Simulation summary

Crystal	Space group	Method	Magnetic moment per atom [μB/atom]
Ti$_3$Ni$_{12}$Al intermetallic	P4/mmm	r2SCAN meta-GGA	0.02
La$_5$Ge$_2$Sb	I4/mcm	r2SCAN meta-GGA	0.45
barium gallium rhodium oxide Ba$_{20}$Ga$_5$Rh$_7$O$_{44}$	Pm	r2SCAN meta-GGA	0.16
bismuth americium vanadium oxide BiAmV$_2$O$_8$	I$\bar{4}$m2	r2SCAN meta-GGA	0.00
double perovskite Sr$_2$InReO$_6$	-	r2SCAN meta-GGA	0.20
Fe5IrAl6	Cmmm	r2SCAN meta-GGA	0.00
NaAgCuF6	P42nm	r2SCAN meta-GGA	0.00
vanadium germanide V$_{11}$Ge$_8$	Pnma	r2SCAN meta-GGA	0.00
rubidium plutonium chloride RbPuCl$_6$	P$\bar{3}$1c	r2SCAN+U	0.00
La$_4$NiGa intermetallic	P2$_1$/m	r2SCAN meta-GGA	0.00
CsCuRu2O8	R-3	r2SCAN+U	0.17
Rb3La3PaS8	R-3m	r2SCAN+rVV10	0.07
Sc2Mn4Fe3C3	C2/c	r2SCAN meta-GGA	0.00
potassium molybdenum chloride KMoCl$_6$	Cm	r2SCAN+U+rVV10	0.00
calcium manganese arsenide CaMnAs$_2$	P4/nmm	r2SCAN meta-GGA	0.00
Mg2Co2Ga	Immm	r2SCAN meta-GGA	0.00
La8Ge5As	I-4	r2SCAN meta-GGA	0.00
Ca$_6$InAl$_2$ intermetallic	Immm	r2SCAN meta-GGA	0.08
manganese tin molybdenum oxide MnSnMoO$_6$	P4$_2$nm	r2SCAN+U	0.56
Ti$_7$Ni$_6$ intermetallic	R$\bar{3}$m	r2SCAN meta-GGA	0.24
calcium titanium fluoride CaTiF$_5$	C2/c	r2SCAN+U	0.14
Mg6CrO8	Fm-3m	r2SCAN+U	0.13
titanium germanide Ti$_5$Ge	P$\bar{6}$2m	r2SCAN meta-GGA	0.00
Sc$_5$Au$_2$ intermetallic	Ibam	r2SCAN meta-GGA	0.15
vanadium fluoride V$_2$F$_7$	C2/c	r2SCAN+U	0.00
Sc$_6$AgGa$_2$ intermetallic	P4$_2$/mnm	r2SCAN meta-GGA	0.00
KCuSbBr$_6$	C2	r2SCAN+U+rVV10	0.00
VNi$_6$Zn$_5$ intermetallic	Cmmm	r2SCAN meta-GGA	0.00
manganese palladium gallium antimonide Mn$_2$Pd$_4$GaSb	R$\bar{3}$m	r2SCAN meta-GGA	1.11
uranium neptunium nitride UNp$_3$N$_4$	I4/mmm	r2SCAN meta-GGA	0.00
NaFeV2O7	C2	r2SCAN+U	0.00
TlPdPuS3	Cmcm	r2SCAN meta-GGA	0.00